formula, symmetry, method, result
Hf-Ni-Rh-Zn compound HfNiRhZn, I-4m2, r²SCAN, states at the Fermi level per eV per atom of its element (Hf 5d) 0.49; states at the Fermi level per eV per atom of its element (Ni 3d) 0.22; states at the Fermi level per eV per atom of its element (Rh 4d) 0.19; states at the Fermi level per eV per atom of its element (Zn 3d) 0.010
C1 F1 K1 O3 Zn1, P-6c2, r²SCAN, bulk modulus 62 GPa